Simulation summary

r²SCAN+rVV10 predicts that the cerium gadolinium gallium iodide CeGdGa$_{2}$I$_{2}$ [P3m1, #156] has a Ce 5d electron count per atom (filled states) of 2.0, a Ce 4f electron count per atom (filled states) of 1.2, a Ce 4f-band center vs. E$_{F}$ (occupied states) of -0.34 eV, a Gd 5d electron count per atom (filled states) of 2.0, a Gd 4f electron count per atom (filled states) of 7.0 and a Gd 4f-band center vs. E$_{F}$ (occupied states) of -5.80 eV. r²SCAN+rVV10 predicts that C$_{8}$H$_{10}$FNO$_{4}$ [C2, #5] has a C 2p electron count per atom (filled states) of 2.5, a VBM-referenced center of mass of the occupied C 2p partial DOS of -4.77 eV, a H 1s electron count per atom (filled states) of 0.6, a VBM-referenced center of mass of the occupied H 1s partial DOS of -5.88 eV, an O 2p electron count per atom (filled states) of 4.7 and a VBM-referenced center of mass of the occupied O 2p partial DOS of -3.06 eV. r2SCAN gives TiPt$_{9}$Ga$_{2}$ intermetallic [P4/mmm, #123] a Ga 4p electron count per atom (filled states) of 2.1 and a Ga 4p-band center vs. E$_{F}$ (occupied states) of -5.00 eV. r2SCAN predicts that AcCrO$_{4}$Cl [C2/m, #12] has a Cr 3d electron count per atom (filled states) of 3.8, a VBM-referenced center of mass of the occupied Cr 3d partial DOS of -4.35 eV, an Ac 6d electron count per atom (filled states) of 1.0, a VBM-referenced center of mass of the occupied Ac 6d partial DOS of -2.87 eV, an Ac 5f electron count per atom (filled states) of 0.4 and a VBM-referenced center of mass of the occupied Ac 5f partial DOS of -2.19 eV.